{"compound": "CaPd2AsP", "space_group": "I4/mmm", "method": "r2SCAN", "bare plasma frequency ωpl [eV]": 3.62, "rms band velocity at the Fermi level [×10⁵ m/s]": 4.97, "ρ0 × λ [×10⁻¹⁶ Ω m²]": 21.0, "lowest plasma frequency ωp [eV]": 3.17, "max. plasma freq. [eV]": 3.83, "ρ × λ (best axis) [×10⁻¹⁶ Ω m²]": 18.9}
{"compound": "ordered Sc5Ge1.5Si1.5", "space_group": "#189", "method": "r2SCAN", "bare plasma frequency ωpl [eV]": 1.67, "rms band velocity at the Fermi level [×10⁵ m/s]": 1.93, "ρ0 × λ [×10⁻¹⁶ Ω m²]": 36.6, "lowest plasma frequency ωp [eV]": 1.54, "max. plasma freq. [eV]": 1.72, "ρ × λ (best axis) [×10⁻¹⁶ Ω m²]": 36.4}
{"compound": "Ca2PtScO6", "space_group": "#14", "method": "r2SCAN", "bare plasma frequency ωpl [eV]": 1.19, "rms band velocity at the Fermi level [×10⁵ m/s]": 1.22, "ρ0 × λ [×10⁻¹⁶ Ω m²]": 46.6, "lowest plasma frequency ωp [eV]": 1.05, "max. plasma freq. [eV]": 1.31, "ρ × λ (best axis) [×10⁻¹⁶ Ω m²]": 42.0}
{"compound": "TiNi15Ge4", "space_group": "#123", "method": "r2SCAN", "bare plasma frequency ωpl [eV]": 1.68, "rms band velocity at the Fermi level [×10⁵ m/s]": 1.46, "ρ0 × λ [×10⁻¹⁶ Ω m²]": 29.0, "lowest plasma frequency ωp [eV]": 1.40, "max. plasma freq. [eV]": 1.81, "ρ × λ (best axis) [×10⁻¹⁶ Ω m²]": 26.2}
{"compound": "Rb5Ce2F12", "space_group": "#12", "method": "r²SCAN+U", "bare plasma frequency ωpl [eV]": 0.06, "rms band velocity at the Fermi level [×10⁵ m/s]": 0.06, "ρ0 × λ [×10⁻¹⁶ Ω m²]": 802, "lowest plasma frequency ωp [eV]": 0.00, "max. plasma freq. [eV]": 0.11, "ρ × λ (best axis) [×10⁻¹⁶ Ω m²]": 269}
{"compound": "TiNb5", "space_group": "#12", "method": "r2SCAN", "bare plasma frequency ωpl [eV]": 5.26, "rms band velocity at the Fermi level [×10⁵ m/s]": 3.43, "ρ0 × λ [×10⁻¹⁶ Ω m²]": 6.73, "lowest plasma frequency ωp [eV]": 4.81, "max. plasma freq. [eV]": 5.73, "ρ × λ (best axis) [×10⁻¹⁶ Ω m²]": 5.86}
{"compound": "CaAsO3", "space_group": "#63", "method": "r2SCAN", "bare plasma frequency ωpl [eV]": 3.93, "rms band velocity at the Fermi level [×10⁵ m/s]": 11.3, "ρ0 × λ [×10⁻¹⁶ Ω m²]": 35.8, "lowest plasma frequency ωp [eV]": 0.19, "max. plasma freq. [eV]": 6.78, "ρ × λ (best axis) [×10⁻¹⁶ Ω m²]": 12.0}
{"compound": "TlSn5Br12", "space_group": "#12", "method": "r²SCAN+rVV10", "bare plasma frequency ωpl [eV]": 0.29, "rms band velocity at the Fermi level [×10⁵ m/s]": 0.70, "ρ0 × λ [×10⁻¹⁶ Ω m²]": 424, "lowest plasma frequency ωp [eV]": 0.19, "max. plasma freq. [eV]": 0.38, "ρ × λ (best axis) [×10⁻¹⁶ Ω m²]": 267}
{"compound": "Ca2Mn2C3", "space_group": "C2/m", "method": "r2SCAN", "bare plasma frequency ωpl [eV]": 2.16, "rms band velocity at the Fermi level [×10⁵ m/s]": 2.74, "ρ0 × λ [×10⁻¹⁶ Ω m²]": 30.5, "lowest plasma frequency ωp [eV]": 1.14, "max. plasma freq. [eV]": 3.13, "ρ × λ (best axis) [×10⁻¹⁶ Ω m²]": 15.3}
{"compound": "CaAu2Zn2Ga", "space_group": "#164", "method": "r2SCAN", "bare plasma frequency ωpl [eV]": 6.87, "rms band velocity at the Fermi level [×10⁵ m/s]": 10.4, "ρ0 × λ [×10⁻¹⁶ Ω m²]": 11.3, "lowest plasma frequency ωp [eV]": 4.88, "max. plasma freq. [eV]": 7.67, "ρ × λ (best axis) [×10⁻¹⁶ Ω m²]": 9.56}
{"compound": "YNi2GeSi", "space_group": "#107", "method": "r2SCAN", "bare plasma frequency ωpl [eV]": 4.92, "rms band velocity at the Fermi level [×10⁵ m/s]": 4.77, "ρ0 × λ [×10⁻¹⁶ Ω m²]": 10.8, "lowest plasma frequency ωp [eV]": 4.46, "max. plasma freq. [eV]": 5.73, "ρ × λ (best axis) [×10⁻¹⁶ Ω m²]": 8.88}
{"compound": "BaIrCuAl5", "space_group": "#44", "method": "r2SCAN", "bare plasma frequency ωpl [eV]": 4.30, "rms band velocity at the Fermi level [×10⁵ m/s]": 7.15, "ρ0 × λ [×10⁻¹⁶ Ω m²]": 20.2, "lowest plasma frequency ωp [eV]": 3.38, "max. plasma freq. [eV]": 5.49, "ρ × λ (best axis) [×10⁻¹⁶ Ω m²]": 12.7}
{"compound": "CaTaIr2", "space_group": "P4/mmm", "method": "r2SCAN", "bare plasma frequency ωpl [eV]": 3.88, "rms band velocity at the Fermi level [×10⁵ m/s]": 4.58, "ρ0 × λ [×10⁻¹⁶ Ω m²]": 16.3, "lowest plasma frequency ωp [eV]": 3.58, "max. plasma freq. [eV]": 4.41, "ρ × λ (best axis) [×10⁻¹⁶ Ω m²]": 11.3}
{"compound": "BaGe", "space_group": "#63", "method": "r2SCAN", "bare plasma frequency ωpl [eV]": 1.83, "rms band velocity at the Fermi level [×10⁵ m/s]": 4.26, "ρ0 × λ [×10⁻¹⁶ Ω m²]": 73.6, "lowest plasma frequency ωp [eV]": 0.81, "max. plasma freq. [eV]": 2.53, "ρ × λ (best axis) [×10⁻¹⁶ Ω m²]": 43.3}
{"compound": "AgCrTe4", "space_group": "P2/m", "method": "r²SCAN+rVV10", "bare plasma frequency ωpl [eV]": 1.77, "rms band velocity at the Fermi level [×10⁵ m/s]": 3.40, "ρ0 × λ [×10⁻¹⁶ Ω m²]": 60.6, "lowest plasma frequency ωp [eV]": 0.98, "max. plasma freq. [eV]": 2.07, "ρ × λ (best axis) [×10⁻¹⁶ Ω m²]": 43.7}
{"compound": "CoGeON", "space_group": "#123", "method": "r2SCAN", "bare plasma frequency ωpl [eV]": 5.05, "rms band velocity at the Fermi level [×10⁵ m/s]": 6.85, "ρ0 × λ [×10⁻¹⁶ Ω m²]": 15.1, "lowest plasma frequency ωp [eV]": 2.97, "max. plasma freq. [eV]": 5.81, "ρ × λ (best axis) [×10⁻¹⁶ Ω m²]": 11.3}
{"compound": "CaBi", "space_group": "#12", "method": "r²SCAN+rVV10", "bare plasma frequency ωpl [eV]": 2.56, "rms band velocity at the Fermi level [×10⁵ m/s]": 6.46, "ρ0 × λ [×10⁻¹⁶ Ω m²]": 51.9, "lowest plasma frequency ωp [eV]": 1.41, "max. plasma freq. [eV]": 3.45, "ρ × λ (best axis) [×10⁻¹⁶ Ω m²]": 30.7}
{"compound": "LaPt2CuGa", "space_group": "#119", "method": "r2SCAN", "bare plasma frequency ωpl [eV]": 5.08, "rms band velocity at the Fermi level [×10⁵ m/s]": 6.59, "ρ0 × λ [×10⁻¹⁶ Ω m²]": 13.0, "lowest plasma frequency ωp [eV]": 4.10, "max. plasma freq. [eV]": 5.50, "ρ × λ (best axis) [×10⁻¹⁶ Ω m²]": 11.0}
{"compound": "Mg4Pd5Ga", "space_group": "#123", "method": "r2SCAN", "bare plasma frequency ωpl [eV]": 6.59, "rms band velocity at the Fermi level [×10⁵ m/s]": 8.16, "ρ0 × λ [×10⁻¹⁶ Ω m²]": 10.3, "lowest plasma frequency ωp [eV]": 6.58, "max. plasma freq. [eV]": 6.61, "ρ × λ (best axis) [×10⁻¹⁶ Ω m²]": 9.68}
{"compound": "Ir2In3", "space_group": "#164", "method": "r2SCAN", "bare plasma frequency ωpl [eV]": 5.38, "rms band velocity at the Fermi level [×10⁵ m/s]": 5.87, "ρ0 × λ [×10⁻¹⁶ Ω m²]": 10.8, "lowest plasma frequency ωp [eV]": 4.14, "max. plasma freq. [eV]": 5.90, "ρ × λ (best axis) [×10⁻¹⁶ Ω m²]": 9.10}
{"compound": "TlMnZrS3", "space_group": "#63", "method": "r2SCAN", "bare plasma frequency ωpl [eV]": 2.09, "rms band velocity at the Fermi level [×10⁵ m/s]": 3.89, "ρ0 × λ [×10⁻¹⁶ Ω m²]": 46.5, "lowest plasma frequency ωp [eV]": 0.30, "max. plasma freq. [eV]": 2.99, "ρ × λ (best axis) [×10⁻¹⁶ Ω m²]": 24.4}
{"compound": "Ca2CoGa4Ge2", "space_group": "I4/mmm", "method": "r2SCAN", "bare plasma frequency ωpl [eV]": 3.11, "rms band velocity at the Fermi level [×10⁵ m/s]": 5.49, "ρ0 × λ [×10⁻¹⁶ Ω m²]": 29.2, "lowest plasma frequency ωp [eV]": 1.42, "max. plasma freq. [eV]": 3.67, "ρ × λ (best axis) [×10⁻¹⁶ Ω m²]": 21.3}
{"compound": "Sr2Ca6Pt", "space_group": "#225", "method": "r2SCAN", "bare plasma frequency ωpl [eV]": 2.90, "rms band velocity at the Fermi level [×10⁵ m/s]": 4.88, "ρ0 × λ [×10⁻¹⁶ Ω m²]": 29.8, "degree of transport spin polarisation [%]": 5}
{"compound": "SrMgSn2", "space_group": "#62", "method": "r2SCAN", "bare plasma frequency ωpl [eV]": 1.69, "rms band velocity at the Fermi level [×10⁵ m/s]": 4.10, "ρ0 × λ [×10⁻¹⁶ Ω m²]": 78.0, "lowest plasma frequency ωp [eV]": 0.96, "max. plasma freq. [eV]": 2.41, "ρ × λ (best axis) [×10⁻¹⁶ Ω m²]": 43.5}
{"compound": "MgPd2Sn2", "space_group": "#59", "method": "r2SCAN", "bare plasma frequency ωpl [eV]": 5.41, "rms band velocity at the Fermi level [×10⁵ m/s]": 8.78, "ρ0 × λ [×10⁻¹⁶ Ω m²]": 15.4, "lowest plasma frequency ωp [eV]": 3.79, "max. plasma freq. [eV]": 6.15, "ρ × λ (best axis) [×10⁻¹⁶ Ω m²]": 12.2}
{"compound": "Sr2Ir3Al9", "space_group": "#63", "method": "r2SCAN", "bare plasma frequency ωpl [eV]": 3.15, "rms band velocity at the Fermi level [×10⁵ m/s]": 4.95, "ρ0 × λ [×10⁻¹⁶ Ω m²]": 25.9, "lowest plasma frequency ωp [eV]": 1.43, "max. plasma freq. [eV]": 3.84, "ρ × λ (best axis) [×10⁻¹⁶ Ω m²]": 17.4}
{"compound": "Sr2Ag4AuGa3", "space_group": "#115", "method": "r2SCAN", "bare plasma frequency ωpl [eV]": 5.15, "rms band velocity at the Fermi level [×10⁵ m/s]": 7.09, "ρ0 × λ [×10⁻¹⁶ Ω m²]": 13.9, "lowest plasma frequency ωp [eV]": 4.02, "max. plasma freq. [eV]": 5.63, "ρ × λ (best axis) [×10⁻¹⁶ Ω m²]": 11.3}
{"compound": "Fe2Pd6Ga", "space_group": "#69", "method": "r2SCAN", "bare plasma frequency ωpl [eV]": 5.12, "rms band velocity at the Fermi level [×10⁵ m/s]": 5.46, "ρ0 × λ [×10⁻¹⁶ Ω m²]": 13.1, "lowest plasma frequency ωp [eV]": 4.96, "max. plasma freq. [eV]": 5.32, "ρ × λ (best axis) [×10⁻¹⁶ Ω m²]": 12.0}
{"compound": "Pt6Ge2Si", "space_group": "#189", "method": "r2SCAN", "bare plasma frequency ωpl [eV]": 3.93, "rms band velocity at the Fermi level [×10⁵ m/s]": 6.61, "ρ0 × λ [×10⁻¹⁶ Ω m²]": 21.6, "lowest plasma frequency ωp [eV]": 3.69, "max. plasma freq. [eV]": 4.38, "ρ × λ (best axis) [×10⁻¹⁶ Ω m²]": 16.8}
{"compound": "Ni12GaSb3", "space_group": "#123", "method": "r2SCAN", "bare plasma frequency ωpl [eV]": 2.64, "rms band velocity at the Fermi level [×10⁵ m/s]": 2.45, "ρ0 × λ [×10⁻¹⁶ Ω m²]": 18.5, "lowest plasma frequency ωp [eV]": 1.95, "max. plasma freq. [eV]": 2.93, "ρ × λ (best axis) [×10⁻¹⁶ Ω m²]": 15.1}
{"compound": "IrNb3S8", "space_group": "#12", "method": "r²SCAN+rVV10", "bare plasma frequency ωpl [eV]": 2.55, "rms band velocity at the Fermi level [×10⁵ m/s]": 4.22, "ρ0 × λ [×10⁻¹⁶ Ω m²]": 32.3, "lowest plasma frequency ωp [eV]": 1.09, "max. plasma freq. [eV]": 3.06, "ρ × λ (best axis) [×10⁻¹⁶ Ω m²]": 22.2}
{"compound": "CaRh2Ge2", "space_group": "#139", "method": "r2SCAN", "bare plasma frequency ωpl [eV]": 4.40, "rms band velocity at the Fermi level [×10⁵ m/s]": 7.00, "ρ0 × λ [×10⁻¹⁶ Ω m²]": 18.4, "lowest plasma frequency ωp [eV]": 3.86, "max. plasma freq. [eV]": 5.31, "ρ × λ (best axis) [×10⁻¹⁶ Ω m²]": 14.3}